We ran LAK on Zn$_{4}$CdSeTe$_{4}$ [#160] (remark: doubtful: it includes the strain energy of another functional's geometry) and found that its enthalpy of formation is -0.62 eV atom⁻¹.
We ran HSE06 on In$_{3}$AlCa$_{2}$O$_{8}$ [#6] and found that its enthalpy of formation is -2.22 eV atom⁻¹.
When BiAgLi$_{2}$I$_{6}$ [#146] is calculated with r2SCAN+D3(BJ) (remark: doubtful: it includes the strain energy of another functional's geometry), the enthalpy of formation is -1.02 eV atom⁻¹.
We ran RPA@r2SCAN on BaHfP2 [R-3m] and found that its enthalpy of formation is -1.25 eV atom⁻¹.
When Sn$_{2}$Ag$_{3}$Au$_{3}$ [#187] is calculated with TM, the enthalpy of formation is -0.10 eV atom⁻¹.
When Cd$_{3}$MgS$_{2}$Se$_{2}$ [#160] is calculated with WC, the enthalpy of formation is -0.79 eV atom⁻¹.
When MnW$_{3}$ [#65] is calculated with vdW-DF-cx, the enthalpy of formation is 0.08 eV atom⁻¹.
We ran r²SCAN on Nb$_{2}$TaCN$_{2}$ [#8] and found that its enthalpy of formation is -1.01 eV atom⁻¹.
When Ti3V3C2N4 [P3m1] is calculated with HSE06, the enthalpy of formation is -1.24 eV atom⁻¹.
When Mg$_{2}$RuSc$_{2}$ [#139] is calculated with PBEsol, the enthalpy of formation is -0.31 eV atom⁻¹.
We ran AM05 on ordered Cd$_{0.2}$Hg$_{0.8}$Te [#119] (remark: doubtful: it includes the strain energy of another functional's geometry) and found that its enthalpy of formation is -0.22 eV atom⁻¹.
We ran r2SCAN+rVV10+SOC on RhLiNa$_{2}$Cl$_{6}$ [#146] and found that its enthalpy of formation is -1.63 eV atom⁻¹.
We ran LDA on KTlS5 [Cm] and found that its enthalpy of formation is -0.51 eV atom⁻¹.
We ran MACE-MPA-0 (machine-learned potential) on Zn$_{2}$Ge$_{2}$PAs$_{3}$ [#5] and found that its enthalpy of formation is -0.18 eV atom⁻¹.
We ran r²SCAN on CoNiCu [I4mm] and found that its enthalpy of formation is 0.07 eV atom⁻¹.
When ZrYSb [#129] is calculated with PET-MAD-S 1.6 (machine-learned potential), the enthalpy of formation is -0.97 eV atom⁻¹.
When Y$_{2}$H$_{2}$TeSe$_{3}$ [#6] is calculated with PET-OMAD-S+D3(BJ) (machine-learned potential), the enthalpy of formation is -1.03 eV atom⁻¹.
We ran r²SCAN on Bi$_{4}$TeSO$_{12}$ [#21] and found that its enthalpy of formation is -1.28 eV atom⁻¹.
We ran PET-OMAD-S (machine-learned potential) on MAX-phase GaNb$_{2}$C and found that its enthalpy of formation is -0.61 eV atom⁻¹.
We ran rev-vdW-DF2 on Al$_{3}$ZnCa$_{2}$ [#166] and found that its enthalpy of formation is -0.35 eV atom⁻¹.
When TaHfSe$_{2}$Te$_{2}$ [#10] is calculated with LDA, the enthalpy of formation is -0.81 eV atom⁻¹.
When P$_{2}$Sb$_{2}$S$_{3}$ [#166] is calculated with HSE06+D3(BJ), the enthalpy of formation is 0.11 eV atom⁻¹.
When TaNbWMo [I4/mmm] is calculated with r²SCAN, the enthalpy of formation is -0.12 eV atom⁻¹.
We ran r2SCAN+rVV10 on Al$_{6}$Ni$_{4}$NbTa [#139] and found that its enthalpy of formation is -0.57 eV atom⁻¹.
When Co$_{4}$NiTi [#216] is calculated with PBEsol, the enthalpy of formation is -0.12 eV atom⁻¹.
When TaRuIrAl [Pmmm] is calculated with SevenNet-l3i5 (machine-learned potential), the enthalpy of formation is -0.67 eV atom⁻¹.
We ran SevenNet-0+D3(BJ) (machine-learned potential) on GaAgMg$_{2}$Se$_{4}$ [#121] and found that its enthalpy of formation is -0.81 eV atom⁻¹.
When InPtV$_{6}$ [#200] is calculated with MACE-MPA-0 (machine-learned potential), the enthalpy of formation is -0.13 eV atom⁻¹.
We ran HSE06 on CdGaAsSe [R3m] and found that its enthalpy of formation is -0.57 eV atom⁻¹.
We ran SG4 on SnCa$_{3}$Te$_{4}$ [#221] and found that its enthalpy of formation is -1.25 eV atom⁻¹.
We ran SCAN on ordered Mg$_{0.4}$Hg$_{0.6}$O [#139] (remark: doubtful: it includes the strain energy of another functional's geometry) and found that its enthalpy of formation is -1.16 eV atom⁻¹.
When Y3Ni2O6 [I4/mmm] is calculated with r²SCAN, the enthalpy of formation is -2.83 eV atom⁻¹.